Computed values

Crystal & Symmetry & Case & Functional & Result & measured \\
\hline
Ru$_{2}$Ge & P6$_{3}$/mmc & - & DFT (r2SCAN) & volume 14.0 Å³/atom & - \\
CoIn$_{2}$SiO$_{6}$ & R3 & in the CoIn$_{2}$GeO$_{6}$ lattice & DFT-PBEsol & net moment 0.30 μB/atom & - \\
rock salt lithium hydride & - & - & DFT (LDA) & bulk modulus 41 GPa & bulk modulus 32.35 GPa (298 K, adiabatic) \\
Mo2Al3 & I4/mmm & +1.2% biaxial strain in the (001) plane & hybrid DFT (HSE06) & volume 15.5 Å³/atom & - \\